Computed values

* Ca₂ScO₃ (space group Immm): DFT (LDA) formation enthalpy -3.48 eV atom⁻¹
* Mg₂CdO₃ (space group P3̄m1), +1.6% biaxial strain parallel to (101̄0), zero out-of-plane strain: DFT-r2SCAN ⟨d_NN⟩ 2.167 Å, shortest Cd–neighbor distance in the first coordination shell 2.352 Å, longest Cd–neighbour distance in the first coordination sphere 2.358 Å
* TaTiSi₄ (space group C2/m): r2SCAN+SOC density of states N(E) averaged over approximately E_F ± 0.2 eV 0.454 states/eV per atom
* Ag₂GaBSe₄ (space group I4̄): DFT-r2SCAN formation enthalpy -0.33 eV atom⁻¹